| Compound | Space group | Case | Theory | Remark | Result |
|---|---|---|---|---|---|
| ruthenium | P63/mmc | tungsten impurity atom on the (0001) facet, unreconstructed vicinal (01-19) surface, close-packed A-type step (square microfacet), alternating A and B steps, average terrace width 10.5 Å, one W per 8.1 Å of step length, W adatom at an hcp hollow site on the terrace | r2SCAN+rVV10 on rescaled PBEsol geometries | - | local magnetic moment on W 0.0 μ_B |
| the aqueous cleavage of the W-O bond of WO2(OH)-OWO2OH (a cluster model of WO3) by HF | - | 3 further explicit waters, etchant at 1 mol/L, a path on which the metal first binds the new group | r2SCAN-D4/SMD//B3LYP-D4 | this method missed its lab check; includes the metal's uptake of water; the metal may hold too few waters; forms with a further bridge, which can be much lower, were left out | ΔG(separated reactants → product complex) at 25 °C -31.5 kJ/mol |
| single rhodium atom substituted into the copper lattice 2.1 Å beneath the (111) face | - | - | rev-vdW-DF2 | this method missed its lab check on pure metals | substitutional formation energy E_form (Rh supplied by solid rhodium, Cu removed to solid copper) 0.10 eV; seg. energy (ref. like site at depth 4.1 Å, negative favors this site) 0.16 eV |
| amorphous InGaZnO4 with 6.9 OH per nm² | - | band of the umbrella of CH3 bonded to Al (one mode per cell) at the reacting site before the step O-AlMe(OiPr)* + H2O → O-Al(OH)(OiPr)* + CH4 (earlier: AlMe2(OiPr) monomer binds at O-H and loses Me as CH4), 1.2 nm² cell | DFT (PBEsol) | not checked against measurements; one small patch, and a learned potential made the glass | absolute IR intensity A per cell (E-field perpendicular to the surface) 12 km/mol |
| 4-atom Pd cluster on the β-Si3N4(10-10) surface terminated by 4.5 NH2 and 4.5 NH per nm² | - | before reaction with the surface | r2SCAN+rVV10 | this method missed its lab check; the flat form isn't level | heaped or upright form energy, taken relative to the flat-lying form -0.21 eV |
| monoclinic hafnium oxide | - | Nb_Hf–La_Hf center, charge +1, spin 1/2, about C1 symmetry, nucleus: Hf with 7 O at 2.02 to 2.22 Å, 2.22 Å from the atom with the most spin | DD-PBE0 on HSE06 geometries | - | Voronoi atomic spin population ρ -0.004 electrons |
| indium gallium oxide (amorphous, 2 In per 1 Ga) | - | O atom (bonded to 3 In; 3.76 Å from the defect) at interstitial H (charge +1; as a hydroxyl; nearest metals In at 2.3 Å, Ga at 2.4 Å, Ga at 2.7 Å, In at 3.0 Å and In at 3.2 Å) | r2SCAN meta-GGA | such values missed their lab check; a learned potential made the glass | ¹⁷O QCC (C_Q) 2.64 MHz; asymmetry parameter of the nuclear quadrupole interaction 0.34 |
| Me-amd* on Al-terminated NiAl(100) | - | 1.0 nm² cell, Me-amd: N,N'-dimethylacetamidinate | optB88-vdW//rev-vdW-DF2 | not checked against measurements | adlayer energy of formation normalized per adsorbate, 1.0 adsorbates per nm², reference gases CH4, NH3 and H2 1.42 eV; adlayer energy of formation normalized per adsorbate, 2.0 adsorbates per nm², reference gases CH4, NH3 and H2 1.47 eV; adlayer energy of formation normalized per adsorbate, 3.0 adsorbates per nm², reference gases CH4, NH3 and H2 1.65 eV; adlayer energy of formation normalized per adsorbate, 4.0 adsorbates per nm², reference gases CH4, NH3 and H2 2.26 eV |
| α-cristobalite SiO2(101) surface with 2.4 OSi(CH3)3 and 2.4 OH groups per nm² | - | O atom (in a molecule with no bond to the surface; bonded to H and P; donating an H bond to O; one of 2 alike) of intact adsorbed BuPO3H2, surface coverage 0.61 nm⁻² | PBEsol ΔSCF on r2SCAN+rVV10 geometries | its lab check passed, but had no case like this; one of several forms of this termination | O 1s binding energy (referenced to the vacuum level of the adsorbate-free surface, calibrated to one measured line) 537.72 eV; binding energy offset of the oxygen 1s photoemission peak from the substrate's own peak 0.49 eV |
| reaction of Nb(CH3)3Cl2 with N2H4 to form Nb(NH2NH)(CH3)3Cl and HCl in the gas phase | - | - | ωB97X-D3(BJ) | - | Δ‡S at 298 K and 1 bar (singlet PES, referenced to separated reactants) -177.5 J/(mol K); zero-point vibrational energy contribution to the enthalpy of activation from separated reactants along the singlet path -5.1 kJ/mol |
| the reaction CHCHC(C)CHCH* → CHCHCCHCH* + C* on Si-terminated HfSi(210) (axes b < c < a) | - | - | rev-vdW-DF2 | the surface itself rearranges | length of the breaking C-C bond at the TS 1.84 Å; magnitude of the TS imaginary frequency with the slab atoms held fixed 339 cm-1; net adsorbate charge at the transition state from Bader analysis -4.06 e; E_ZPE(TS) − E_ZPE(IS) -0.04 eV |
| the reaction HCOOH* → HCO* + OH* on Ir(111) precovered with 3.1 acac per nm² | - | 1.61 nm² cell, acac: acetylacetonate | r2SCAN+rVV10//rev-vdW-DF2 | the same calculation in rev-vdW-DF2 missed its lab check on clean surfaces' barriers; the layer rearranges into a lower form than its reference; the layer has a lower arrangement that the search missed; counts from the reactant's rearranged layer; the top may be too high, as its layer is in a higher form than the reactant's; the search may have missed a lower arrangement of the layer | transition-state energy relative to the adsorbed reactant 0.55 eV |
| the reaction Rh(acac)(cod)(g) + 22 HCOOH(g) → Rh(s) + 35 CO(g) + 41/2 H2(g) + 11 H2O(g) | - | acac: acetylacetonate, cod: 1,5-cyclooctadiene | optB88-vdW//rev-vdW-DF2 | this method missed its lab check, putting depositions too far uphill | ΔE_elec of reaction 36.85 eV; reaction free energy at 200 °C with each gas at 1 bar 1.00 eV; reaction free energy at 300 °C with each gas at 1 bar -5.17 eV; reaction free energy at 400 °C with each gas at 1 bar -11.36 eV |
| Ge(110) with a full layer of H, one on each top Ge atom | - | etch step (*Ge)(*GeH)2GeI + I2(g) → (*Ge)(*GeH)GeI2 + *GeHI (I2 breaking the Ge-Ge chain bond), 1.36 nm² slab cell | r2SCAN+rVV10 | not checked against measurements | product energy relative to the isolated reactants, at the most favourable site found 0.97 eV |
| the reaction Hf(NH2)Cp2Cl2* → HfCp2(NH)Cl2* + H* on Hf/N-terminated HfN(100) | - | - | rev-vdW-DF2 | this method puts whole depositions too far uphill; an adsorbate's ring lies on the surface, and has nearly left its metal | reaction energy relative to isolated adsorbed species, without coadsorbate interactions 0.06 eV |
| reaction MoO2(acac)2* → MoO(acac)2* + O* on Mo(321) precovered with 5.4 CO per nm² | - | 1.67 nm² cell, acac: acetylacetonate | RPBE//rev-vdW-DF2 | the surface itself rearranges; the layer rearranges into a higher form than its reference, and a lower one may exist; the clean surface was searched harder than the layer; it binds differently on the clean surface | ΔΔE_TS (covered − clean, each vs. gas phase) 2.14 eV |
| ionization of neutral Cd(C4H4O6)(H2O)5 in water yielding the Cd(C4H4O6)(OH)(H2O)2⁻ anion, H⁺ and 2 H2O | - | ligand, in any protonation state: L-tartrate | PBE0-D3(BJ)/SMD//B3LYP-D4 with no outer waters and a literature proton hydration energy | the same calculation in ωB97M-V/SMD missed its lab check; the method's mean absolute error on like measurements is 4.1 log units | negative base-10 logarithm of the acid dissociation constant at 25 °C 10.6 |
| interstitial hydrogen in amorphous indium gallium zinc oxide (In:Ga:Zn = 1:3:2) | - | 168-atom model no. 3 | HISS + transition-state theory with r2SCAN prefactors | a learned potential made the glass; the activation energy is too high, to judge by measurements | log₁₀(D / cm² s⁻¹) at 100 °C for E_F = E_CBM, including trapping at q = -1 -24.1 |
| a free-standing (101) film of 6 cation layers cut from tetragonal (P42/nmc) ZrO2 | - | indexed on a 3.6 × 3.6 × 5.2 Å cell, with 2 H2O taken up on each face, doped with 1 Ge for Zr per 45 Å² cell, dopants in the middle layers | r2SCAN+rVV10 | not checked against measurements; sensitive to the arrangement of H | absolute difference in vacuum-level step between the doped and undoped films 0.01 eV |
| SiH3SiH2 adsorbed on Si-terminated CoSi2(111) precovered with 9.0 Cl per nm² | - | 1.12 nm² cell | rev-vdW-DF2 | the layer rearranges into a higher form than its reference, and a lower one may exist; an adsorbed state may be short-lived; may include a further rebuilding of the surface | shortest interfacial Si–Co bond, adsorbate Si to surface Co 2.40 Å; shortest Si-Si bond length at the adsorbate/surface interface 2.87 Å; longest Si-H bond length in the adsorbate 1.51 Å; Si–Si bond distance in the adsorbate 2.37 Å |
| diffusion of the pair of substitutional Cu and a vacancy on Al sites along the Σ5 (310)[001] symmetric tilt grain boundary in CsCl-type RhAl | - | - | r2SCAN meta-GGA | not checked against measurements | segregation energy relative to the same defect in bulk RhAl (negative = favourable) -0.29 eV |
| cubic SiC (3C, F-43m) with 3.12% of the carbon atoms replaced by beryllium (1.5×10²¹ cm⁻³) | - | periodically repeated neutral impurity with -42m point symmetry, at the pure host's r2SCAN lattice constants, SOC not included | TASK on r2SCAN geometries | not checked against measurements; another form is close in energy, and other methods may prefer it; one dopant per cell can't show mixed charge states | no. of free carriers per dopant (host conduction or valence band) 0.00 |
| fluorinated monoclinic ZrO2(-111), with 18.0 F per nm² | - | reaction Zr(CF3COO)* + 3 F* → Zr vacancy + ZrF3(CF3COO)(g) at a top Zr atom (originally bonded to 6 F; already out on the surface, 6.4 Å from its lattice site), in a rebuilt form of the surface, 1.33 nm² cell | HSE06-D3(BJ)//r2SCAN+rVV10 | not checked against measurements; a state may be metastable; the surface has many rebuilt forms, and lower ones may exist; the surface is metastable, as it has a lower form | E_des(etch product) 3.07 eV |
| cubic strontium titanate | Pm-3m | Mn_Sr center | r2SCAN with HSE06 band edges | less sure for a partly filled d or f shell; the host's gap is unsure; this method missed its lab check | transition level ε(2+/+) measured from the VBM 1.42 eV; transition level ε(2+/+) measured down from the CBM 1.91 eV; transition level ε(+/0) measured from the VBM 2.13 eV; transition level ε(+/0) measured down from the CBM 1.20 eV |